Computed values

Rb3Ca2PbF9 (space group P-3m1) by r2SCAN shifted to the HSE06 gap + SOC → RI (long-wavelength limit) 1.51, ε∞ 2.29, refractive index at 589 nm 1.53, static electronic birefringence 0.001, birefringence (λ = 589 nm) 0.000, νd 49
KLuBeSe3 (space group Cmcm, #63) by r2SCAN+rVV10 shifted to the HSE06 gap → RI (long-wavelength limit) 2.28, ε∞ 5.19, refractive index at 589 nm 2.39, static electronic birefringence 0.123, birefringence (λ = 589 nm) 0.164, νd 15
InTa(PO4)2 (space group C2/m, #12) by r2SCAN shifted to the HSE06 gap → RI (long-wavelength limit) 1.81, ε∞ 3.29, refractive index at 589 nm 1.86, static electronic birefringence 0.041, birefringence (λ = 589 nm) 0.049, νd 24
C18H16ClN3O2 (space group P-1, #2) by r2SCAN+rVV10 shifted to the HSE06 gap → RI (long-wavelength limit) 1.78, ε∞ 3.16, refractive index at 589 nm 1.83, static electronic birefringence 0.270, birefringence (λ = 589 nm) 0.316, νd 20